{"compound": "trigonal Pb2 Se3 Sn1", "space_group": "P-3m1, trigonal", "system": "at 4 GPa", "method": "PBE", "atomic volume [A^3/atom]": 27.3}
{"compound": "Mo2Re2S5Se3", "space_group": "Cm", "method": "PBE+D3(BJ)", "DOS near E_F (about ±0.4 eV) [states/eV per atom]": 0.426}
{"compound": "tetragonal ordered In0.5Al0.5P", "space_group": "P-4m2, tetragonal", "method": "PBEsol", "G_Hill [GPa]": 37.99, "E_VRH [GPa]": 97.78, "C11 [GPa]": 136.4, "C12 [GPa]": 35.37, "C13 [GPa]": 59.49}
{"compound": "orthorhombic C1 Nb2 Si1", "space_group": "Pmc21, orthorhombic", "method": "r²SCAN", "DOS near E_F (about ±0.2 eV) [states/eV per atom]": 0.340}
{"compound": "1T-SnSSe", "system": "+1.5% biaxial strain in the (0001) plane, other dimensions held", "method": "PBE+D3(BJ)", "CBM effective mass [mₑ]": 0.33}
{"compound": "monoclinic O9 Sr2 V3", "space_group": "Cc, monoclinic", "method": "PBE+U", "heat of formation [eV/atom]": -2.82}
{"compound": "rhombohedral Au1 O6 Sb1 Zn3", "space_group": "R-3c, rhombohedral", "method": "r²SCAN", "calculated minimum vertical band gap [eV]": 0.374}
{"compound": "HfWZr2S8", "space_group": "C2/m", "method": "GFN1-xTB (tight binding)", "atomic volume [A^3/atom]": 22.8}
{"compound": "cubic Cu4 Sc1 Y3", "space_group": "Im-3m, cubic", "system": "-3% biaxial strain in the (001) plane", "method": "PET-MAD-S 1.6 (machine-learned potential)", "atomic volume [A^3/atom]": 19.2}
{"compound": "MgGeFe4O8", "space_group": "F-43m", "system": "no spin", "method": "LDA+U", "DOS near E_F (about ±0.4 eV) [states/eV per atom]": 0.961}
{"compound": "W2MoO9", "space_group": "Cmmm", "method": "PBEsol", "remark": "doubtful: it includes the strain energy of another functional's geometry", "heat of formation [eV/atom]": -2.06}
{"compound": "tetragonal C1 Hf1 N1 V1", "space_group": "P4/mmm, tetragonal", "method": "PBE", "C12 [GPa]": 165.9, "C13 [GPa]": 110.6, "C33 [GPa]": 652.5, "C44 [GPa]": 164.3, "Poisson's ratio (Voigt–Reuss–Hill average)": 0.221, "polycrystalline P-wave velocity [km s⁻¹]": 7.019}